HSE06 on r²SCAN+rVV10 geometries predicts that a vacuum-separated HfO2 (010) slab containing 6 cation layers and constructed from the monoclinic structure (space group P21/c) (H2O uptake: 2 per 26 Å² per face) (remark: the same calculation in r2SCAN+rVV10 missed its lab check) has a surface energy (mean of both faces, relative to the crystal and free H2O at 0 K) of -0.11 J/m2 and an energy change from the bare film (per H2O taken up, negative if favorable) of -1.270 eV.